DFT results

| Crystal | Case | Theory | E_vac − E_VBM [eV] | experiment |
|---|---|---|---|---|
| AlAs (aluminum arsenide) | (110) slab, film 6.0 angstroms in thickness | PBEsol+SOC | 5.37 | AlAs (F-43m): ionisation energy 6 eV |